At the HSE06 level, CrZrF6 (I4/mmm) shows a computed least direct gap of 3.81 eV. According to r2SCAN, Sc6RhAl2 (P-62m) has a plasma frequency of 2.69 eV, a rms Fermi velocity of 2.88 ×10⁵ m/s, a resistivity times mean free path of 21.5 ×10⁻¹⁶ Ω m², a lowest plasma frequency of 1.74 eV, a highest plasma frequency of 3.96 eV and a resistivity times mean free path along best axis of 10.9 ×10⁻¹⁶ Ω m². At the r2SCAN level, Sc5Rh2Al4 (Pbam) shows an interband ε2 (3 eV) of 13 and an interband ε2 (5 eV) of 9.4. At the r2SCAN level, Sc2AuAl3 (Pmm2) shows a volume of 18.4 Å³/atom. At the r2SCAN level, Al2Ti5N3 (R-3m) shows a reflectance (450 nm) of 54 %, a reflectance (550 nm) of 51 %, a reflectance (633 nm) of 55 % and a reflectance (650 nm) of 55 %. According to r2SCAN, YAgZn11 (C2/m) has a field gradient Vzz (Y) of -1.25 ×10²¹ V/m², a field gradient's asymmetry (Y) of 0.76, a field gradient Vzz (Ag) of -2.35 ×10²¹ V/m² and a field gradient's asymmetry (Ag) of 0.98. According to r2SCAN+U, CaFeGe2O6 (C2/c) has an elastic constant (C46) of 4.1 GPa. At the r2SCAN+U level, FrMn(HSO4)(SO4)·2H2O (P1) shows a mean Bader basin volume (Fr) of 41.1 Å³, a mean Bader basin volume (Mn) of 10.1 Å³, a mean Bader basin volume (H) of 1.8 Å³, a mean Bader basin volume (S) of 3.6 Å³ and a mean Bader basin volume (O) of 16.9 Å³. According to r2SCAN+rVV10, Ca8Bi4H2O (I4/mmm) has an electrons per atom (filled shells, H 1s) of 1.6 and a band centre from the valence band top (filled shells, H 1s) of -4.44 eV. According to r2SCAN, Y4Au5In (P4/mmm) has a unscreened plasma energy of free electrons of 4.70 eV, a least unscreened plasma energy over polarisations of 3.81 eV, a lowest plasmon of 12.08 eV, a plasmonic quality −ε1/ε2 at 633 nm of 0.50, a sunlight absorbed by an opaque piece of 36 % and a daylight through a 10 nm film of 36 %. At the r2SCAN+SOC level, C14H10O8 (C2/c) shows a r2SCAN gap with the coupling of 1.24 eV. According to r2SCAN, KPd2O3 (R-3m) has an electron mass (in the ab plane) of 2.8 m_e and an electron mass (along c) of 42 m_e.